Simulation summary

| Formula | Symmetry | Functional | Remark | ω_max(Γ) [1/cm] |
|---|---|---|---|---|
| cubic CaSrCrBiSe6 | F-43m | SevenNet-l3i5 (machine-learned potential) | without LO-TO splitting | 226 |